Simulation summary

Crystal, Space group, Case, Functional, Remark, Result
amorphous Si3N4 with 4.3 NH2 and 4.3 NH per nm², -, "ZrCl4 adsorbed, 1.16 nm² cell", rev-vdW-DF2//r2SCAN+rVV10, not checked against measurements; one patch of a glass that a learned potential made; the slab has a lower form, molecular ΔE_ads (negative for binding) -1.86 eV
α-alumina, R3̄c, "C dopant on an Al site (CAl), charge +2, spin 1/2, about C1 symmetry, nucleus: O with 3 Al at 1.86 to 2.02 Å, with the most spin", r2SCAN on HSE06 geometries, in a test radical the isotropic part was over 25% off the all-electron value, ¹⁷O hyperfine coupling (A_xx + A_yy + A_zz)/3 -87.0 MHz; uniaxial hyperfine constant b of the oxygen-17 nucleus (A∥ = a + 2b) -105 MHz
α-cobalt, -, "Mg–vacancy pair (VCo–MgCo), most stable configuration on the diffusion path", RPBE, a rival form or path lies close; this method missed its lab check, lowest principal elastic dipole moment (positive sign: defect expands the lattice) 0.3 eV; intermediate principal elastic dipole component (sign convention: positive = expansive) 2.1 eV; largest principal value of the elastic dipole tensor (positive for lattice expansion) 6.3 eV
bare Ru(0001) versus amorphous Si3N4 with 4.3 NH2 and 4.3 NH per nm², -, "initial uptake of bis(ethylcyclopentadienyl)ruthenium after the inhibitor benzotriazole (100 Pa; a full layer wherever it stays), precursor at 10 Pa", transition-state theory on rev-vdW-DF2//r2SCAN+rVV10 (no better than guessing on published processes), "this method missed its lab check on sticking probabilities; first steps on ideal surfaces, not a film's selectivity; one patch of a glass that a learned potential made; the slab has a lower form; this approach missed its lab check on selectivity; uptake on Ru(0001) may be too high; uptake on Si3N4 may be too low", base-10 logarithm of the uptake rate on Ru(0001) relative to Si₃N₄ at 150 °C 75.1; base-10 logarithm of the uptake rate on Ru(0001) relative to Si₃N₄ at 250 °C 61.6; base-10 logarithm of the uptake rate on Ru(0001) relative to Si₃N₄ at 350 °C 51.9
OH-terminated a-WO₃ (4.1 OH/nm²) as a model for tungsten native oxide, -, "MoCl5 adsorbed on a full inhibitor layer of (dimethylamino)trimethylsilane (bound by SiMe3(NMe2) + H* → SiC3H9* + C2H7N; 2.7 per nm²), less one molecule per cell,, 1.46 nm² periodic slab model", transition-state theory on HSE06-D3(BJ)//r2SCAN+rVV10, not checked against measurements; one patch of a glass that a learned potential made; with estimated vibrations, activation energy of non-dissociative desorption at 400 °C (Arrhenius) 0.91 eV; log10 of the rate constant for non-dissociative desorption in s⁻¹ at 250 °C 8.5; log10 of the rate constant for non-dissociative desorption in s⁻¹ at 400 °C 10.5; log10 of the rate constant for non-dissociative desorption in s⁻¹ at 550 °C 11.7
adsorbate-free CoSi₂(111) cut to expose an intact Si-Co-Si sandwich layer, -, "C atom (bonded to 3 H and C) of intact adsorbed EtOH, at a coverage of 0.91/nm²", r2SCAN ΔSCF on r2SCAN+rVV10 geometries, not checked against measurements; the hole is probably overscreened in this small cell, "core-level C 1s binding-energy shift (relative to C bonded to 3 H and C in gaseous EtOH, after adding the adsorbate-free surface's work function) 0.11 eV; final-state (screening) part of the C 1s shift (relative to C bonded to 3 H and C in gaseous EtOH, after adding the adsorbate-free surface's work function) -1.83 eV"
interstitial H near the interface of SiO2 on 4H-SiC(1-100), -, "2.3 Å into the amorphous SiO2 from interface 1, bonded to 1 O at charge +1, bonded to 1 O at charge -1", HISS, "one site in one model; shallow levels aren't counted; probably a metastable form; the H stays a proton, with its electrons on the stack's own atoms; its depth differs with its charge", "equilibrium defect charge at E_F − E_V = 0, referenced to the 4H-SiC valence band 1 e; q at E_F = E_CBM (4H-SiC) -1 e"
clean Ru(0001), -, "Br atom (bonded to H, and to Ru of the surface) of intact adsorbed HBr, at a coverage of 0.99/nm²", r2SCAN ΔSCF on r2SCAN+rVV10 geometries, "not checked against measurements; at best metastable, as a reacted form is lower", "chemical shift of the bromine 3d5/2 binding energy relative to bromine bonded to hydrogen in HBr vapour, corrected by adding the work function of the adsorbate-free surface -1.67 eV; Br 3d5/2 BE shift, initial-state part (adsorbate-free surface WF added, reference: Br bonded to H in gas-phase HBr) 1.88 eV; Br 3d5/2 core-level shift minus its initial-state part, both relative to Br bonded to H in gas-phase HBr and with the adsorbate-free surface work function added -3.55 eV"
reaction of H₃PO₄ with WO₂(OH)–OWO₂OH (model compound for WO₃) that cleaves the W–O linkage in aqueous solution, -, "extra explicit waters: 3, etchant: 1 M, path: new group binds to the metal first", ωB97M-V/C-PCM//B3LYP-D4, "this method missed its lab check; includes the metal's uptake of water; the metal may hold too few waters; forms with a further bridge, which can be much lower, were left out", "G_rel of the reactant complex (RC) at 25 °C, with the infinitely separated reactants set to zero -50.4 kJ mol⁻¹; relative Gibbs energy of TS1 (W-O formation, 25 °C, separated reactants taken as zero) -57.6 kJ mol⁻¹; G(first intermediate) − G(separated reactants) at 25 °C (intermediate with the bond intact and a new non-water group on the metal) -70.5 kJ mol⁻¹; Gibbs free energy of TS2 (W–O bond formation) relative to the separated reactants at 25 °C -39.9 kJ mol⁻¹; relative free energy of the bond-intact second intermediate bearing a new non-aqua ligand on the metal (25 °C, sum of isolated reactants set to zero) -49.9 kJ mol⁻¹; ΔG_PC relative to isolated reactants (T = 25 °C) 0.2 kJ mol⁻¹"
amorphous In-Ga-Zn-O (In:Ga:Zn = 2:1:1), -, "O atom (bonded to 1 In, 1 Ga and 1 Zn; 3.93 Å from the defect) at interstitial H (charge +1; as a hydroxyl; nearest metals Zn at 2.4 Å, In at 2.6 Å, Zn at 2.6 Å, Ga at 2.7 Å and In at 2.8 Å)", LAK on r2SCAN geometries, such values missed their lab check; a learned potential made the glass; includes a lasting rearrangement of the glass, C_Q (e²qQ/h) of ¹⁷O 5.57 MHz
SiO2 on Si0.75Ge0.25(001) strained to Si, -, "O atom (bonded to 2 Si at 1.61 Å with an angle of 149°; 3.2 Å from the defect's centre; 0.8 Å into the amorphous SiO2 from the interface) at a Si dangling bond (backed by two Si and one Ge, a model of the Pb1 centre) (charge 0; spin moment 1 μB; 1.0 Å into the Si0.75Ge0.25 from the interface) in a stack", PBEsol ΔSCF on HSE06 geometries, atoms' shifts narrowly missed their lab check; one small model of the interface; the alloy is an ordered stand-in; the mean of any spin-split line, E_B − ⟨E_B⟩ for O 1s (average taken inside the amorphous SiO₂ without the defect) -0.71 eV
gallium nitride (GaN), -, "As dopant on a N site (AsN), uncharged", PBEsol (partly with r2SCAN force constants) + T-matrix, not checked against measurements, frequency of resonant phonon scattering 3.1 THz
zinc-blende SiGe, F-43m, "Zn migration by the interstitial mechanism, an ordered alloy, path: the lowest for long-range travel, charge 0", r²SCAN, not checked against measurements, "E_mig 1.03 eV; migration volume (positive if pressure raises the barrier) 2.4 Å³; strain derivative of the migration barrier for biaxial strain in the (001) plane (tensile positive) -17 meV/%; minimum strain derivative of the migration barrier over orientations, uniaxial stress along [110] (tensile strain positive) -58 meV/%; largest (most positive) strain coefficient of the migration energy among orientations, under uniaxial tension along [110] 42 meV/%"
cyclo[CH(CH₃)CH₂CH₂CH₂CH₂]* → cyclo[C(CH₃)CH₂CH₂CH₂CH₂]* + H* on Pt(111), -, -, r2SCAN+rVV10//rev-vdW-DF2, not checked against measurements, ΔE_r (each adsorbed species calculated separately) -0.23 eV
the gas-phase reaction Te(NEtMe)2 + NH3 → Te(NH2)(NEtMe) + HNEtMe, -, -, CCSD(T)//PBE0-D3(BJ), not checked against measurements, ΔH(298 K) of reaction 13.0 kJ mol⁻¹
ditungsten nitride (W₂N), I4₁/amd, "Ta diffusion via vacancies, W-site substitutional–vacancy pair, vacancy also on the W site", optB86b-vdW on r2SCAN geometries, "not checked against measurements; may be off by 1 eV or more, as the host rearranges round the W vacancy; the host's order may not be its lowest", solute–vacancy binding energy (positive = attractive) 0.73 eV
otherwise H-saturated Si(110) surface, -, "band of the Ge-H stretch of GeH bonded to Ge and two Si (one mode per cell) at the reacting site before the step Cl* + H* → HCl(g) (at two bonded surface atoms (Ge-Cl and Ge-H)), slab model with a cell area of 1.3 nm²", GGA-PBEsol, not checked against measurements, infrared intensity per cell for polarization perpendicular to the surface 9.2 km/mol
hydroxylated m-HfO₂(1̄11) with 2.3 terminal and 2.3 bridging OH groups per nm², -, "band of the bend of OH bonded to two Hf (the higher in wavenumber of 2 such; 2 modes per cell) at the reacting site before the step O-H* + SiMe3(NMe2) → O-SiMe3* + HNMe2, slab model with a cell area of 1.3 nm²", r2SCAN+rVV10, such values missed their lab check in r2SCAN+rVV10, harmonic vibrational frequency of the band's lowest mode 1080 cm⁻¹; ν̃_harm of the band's highest-wavenumber component 1088 cm⁻¹
"Mo(110), with half a layer of O in threefold hollows (2×1)", -, "surface Mo atom (bonded to O and 10 Mo, and to Mo of the adsorbate; 1.0 Å below the adsorbate-free surface's top heavy atom; one of 2 alike) beside reacted Mo(C6H6)2 (split into C6H6Mo (on Mo and O) and C6H6 (with no bond to the surface)), coverage 0.89 per nm²", r2SCAN ΔSCF on r2SCAN+rVV10 geometries, "its lab check passed, but had no case like this; other products may be lower", Fermi-referenced Mo 3d5/2 XPS binding energy calibrated to a single measured peak 228.08 eV; Mo 3d5/2 relative binding energy (substrate line set to zero) 0.18 eV; Mo 3d5/2 initial-state shift vs. the substrate line 0.30 eV; final-state component of the Mo 3d5/2 CLS (referenced to the substrate line) -0.12 eV
non-crystalline Ga-Zn oxide of metal composition Ga:Zn = 1:2, -, "Ga atom (neighbours O at 1.87, 1.88 and 1.91 Å; H at 1.52 Å; nearest metal Ga at 3.01 Å; 1.52 Å from the defect) at interstitial H (charge -1; as H on metal; nearest metals Ga at 1.5 Å, Zn at 2.2 Å, Zn at 2.3 Å, Zn at 2.9 Å and Zn at 3.4 Å)", r²SCAN, "not checked against measurements; a learned potential made the glass; usually not the lowest form at this charge; without the cell's charged background, about 0.2 eV higher per unit of positive charge; with the core hole its sign may differ", "initial-state chemical shift of the Ga 1s binding energy from its mean in the defect-free film -0.01 eV; Ga 1s BE shift (initial state only, same atom, defective minus pristine) -0.34 eV"
CH₃CCHC* dissociation to CH₂CCHC* and H* on NiSi(010) with mixed Ni/Si termination (indexed with b < a < c), -, -, optB88-vdW//rev-vdW-DF2, the same calculation in rev-vdW-DF2 missed its lab check, reaction barrier measured from the adsorbed reactant 1.04 eV
Ir₂Mg, P6₃/mmc, r2SCAN-relaxed structure, LAK, -, "resistivity–mean free path product for transport along a, constant-λ approximation 10.9 ×10⁻¹⁶ Ω m²; ρ₀λ product along c (constant mean free path approximation) 11.4 ×10⁻¹⁶ Ω m²; resistivity times electron mean free path (same λ for all states, from the directional mean of the conductivity) 11.0 ×10⁻¹⁶ Ω m²"
O vacancy decorated with 2 F near the interface of amorphous SiO₂ on amorphous InGaZnO₄ (model no. 2), -, 1.3 Å into the a-InGaZnO₄ from interface 2, HSE, one site in one model; a lower structure may be missing; not checked against measurements, "binding energy (positive if bound) relative to 2 separate atoms of interstitial F 7.0 Å into the amorphous InGaZnO₄, Fermi level at the VBM of amorphous InGaZnO₄ -3.66 eV; binding energy relative to 2 separated F interstitials 7.0 Å deep in amorphous InGaZnO₄ (positive for binding), with the Fermi level at the a-InGaZnO₄ midgap 2.50 eV; binding energy of 2 F atoms relative to separate interstitials 7.0 Å into amorphous InGaZnO₄ (positive if bound), Fermi level at the amorphous InGaZnO₄ conduction-band edge 2.50 eV"
SnBr₂I⁺ + Br dissociation pathway of isolated SnBr₃I⁺, -, -, ωB97M-V//ωB97X-D3(BJ), not checked against measurements, fragmentation energy at 0 K 1.16 eV
Al5W, P6322, r2SCAN structure, r2SCAN + spin-orbit coupling, -, "resistivity–mean free path product for transport along a, constant-λ approximation 22.6 ×10⁻¹⁶ Ω m²; ρ₀λ product along c (constant mean free path approximation) 30.6 ×10⁻¹⁶ Ω m²; resistivity times electron mean free path (same λ for all states, from the directional mean of the conductivity) 24.7 ×10⁻¹⁶ Ω m²"
Ru in place of one Al atom 4.7 Å below the Al-terminated θ-CuAl2(001) surface, -, -, r2SCAN+rVV10 on rescaled rev-vdW-DF2 geometries, the same calculation in rev-vdW-DF2 missed its lab check on pure metals, "ΔE_sub (Ru from Ru(s), Al to Al(s)) -0.25 eV"
"Gd,Ta co-doped antipolar orthorhombic Pbca ZrO₂ with 6.25% Gd and 6.25% Ta on the cation sites", -, "zero pressure, one Zr₂₈Gd₂Ta₂O₆₄ SQS", HSE06 on r2SCAN+rVV10 geometries, not checked against measurements; 4f levels left out, calculated electronic band gap (counting any defect levels) 5.23 eV
LaPdP, P63/mmc, r2SCAN structure, LAK + Boltzmann transport with a constant relaxation time, the same calculation in r2SCAN missed its lab check on Hall coefficients for a constant mean free path; the mean Hall coefficient's sign depends on the scattering that is assumed; so anisotropic that a polycrystal's value can lie far from the mean, "ordinary R_H at 295 K (H ∥ a, low-field limit, negative if electron-like) 47.6 ×10⁻¹⁰ m³/C; initial slope dρ_H/dB of the ordinary Hall resistivity at 295 K for B ∥ c (negative if electron-like) 56.9 ×10⁻¹⁰ m³/C; orientationally averaged weak-field ordinary Hall coefficient at 295 K 50.7 ×10⁻¹⁰ m³/C"
gaseous GaH(OtBu), -, name: (tert-butoxo)hydridogallium, ωB97X-D3(BJ), -, Ga(center)–H(ligand) distance 1.599 Å; interatomic distance d(Ga-O) 1.793 Å; angle subtended at Ga by H and O 112 degrees
(101) surface of α-cristobalite SiO₂ with 4.9 Q³ silanols/nm², -, "band of the bend of OH bonded to Si (mixed with the Si-O stretch of OH bonded to Si; the lower in wavenumber of 2 such; 3 modes per cell) at the reacting site before the step O-H* + Si(nPr)Cl3 → O-SiCl3* + C3H8, slab model with a cell area of 1.6 nm²", r2SCAN+rVV10, such values missed their lab check in r2SCAN+rVV10, harmonic vibrational frequency of the band's lowest mode 901 cm⁻¹; ν̃_harm of the band's highest-wavenumber component 915 cm⁻¹; harmonic wavenumber for polarization perpendicular to the surface 915 cm⁻¹; harmonic wavenumber for an electric field parallel to the surface 909 cm⁻¹
the reaction SiBr3N(CH3)2* → N(CH3)2* + SiBr3* on Si-terminated hexagonal MoSi2(10-11), -, -, r2SCAN+rVV10//rev-vdW-DF2, "the same calculation in rev-vdW-DF2 missed its lab check; a lower path, on which other bonds change too, may exist", reaction barrier measured from the adsorbed reactant 1.53 eV; TS energy vs. gas-phase reactant 0.79 eV
gaseous [B(SiH3)3]2, -, -, PBE0-D3(BJ), -, "permanent electric dipole moment 2.14 D; HOMO energy, E_HOMO -7.42 eV; calculated energy difference between the LUMO and the HOMO 6.05 eV; zero-point energy (ZPE) 426.0 kJ mol⁻¹; entropy at 298 K and standard pressure 540 J/(mol K); harmonic frequency of the strongest IR band 888 cm⁻¹"